Simulation summary

Compound, Case, Functional, Remark, Energy (enthalpy) referenced to the AbbA BccB stacking [meV per unit cell], Interlayer gap Δz between the interfacial atomic planes [angstrom]
AA-stacked parallel bilayer of GaS (AbbA AbbA), "4 GPa out-of-plane compression, bottom-to-top site notation, anions capitalized", optB86b-vdW, not checked against measurements, 230.13, 3.293